thallium cadmium oxide (Tl2CdO4) in Fd-3m, cubic by r2SCAN => E_f -0.9 eV per atom
lead monoxide in Pmmn, orthorhombic by optB86b-vdW => E_f -1.2 eV per atom [experimental value: PbO (β (yellow)): formation enthalpy = -51.94 kcal/mol (298 K)]
(PSCl3)(SCl3)(PCl6) in P3m1, trigonal by r2SCAN+D4 => E_f -0.5 eV per atom
FeGe3O8 in Cmmm, orthorhombic by r2SCAN+U => E_f -1.7 eV per atom
(PH3I2)(PI2Cl) in P1, triclinic by r2SCAN+D4 => E_f -0.2 eV per atom
double perovskite NaLa2IrO6 by PBE => E_f -2.3 eV per atom
Hg2Ni2OF6 in Fd-3m, cubic by r2SCAN+U => E_f -1.8 eV per atom
CaFeAs2 in P4/nmm by r2SCAN => E_f -0.7 eV per atom